Computed values

DD-PBE0 on HSE06 geometries gives the N–Zr complex (N_i–Zr_Hf) in m-hafnium(IV) oxide (charge 0, spin 1/2, about C1 symmetry, nucleus: Hf with 7 O at 2.09 to 2.29 Å and 1 N at 2.18 Å, 2.18 Å from the atom with the most spin) (remark: this charge is never the stable one; the isotropic part lacks core polarization) a Hf-177 isotropic HFCC of -9.94 MHz and an axial part (A∥ − A_iso)/2 of the ¹⁷⁷Hf hyperfine tensor of 0.74 MHz.